DFT results

crystal  functional  remark  distance to the nearest Zn atom (at the step's foot) [Å]  Bader charge (at the step's foot) [e]  magnitude of its Hirshfeld spin moment (at the step's foot) [μB]
isolated Bi adatom at the B-type step (triangular microfacet) on Zn(0001)  r²SCAN+rVV10  the adatom is metastable, as it's lower once it enters or rearranges the surface  2.73  -0.12  0.00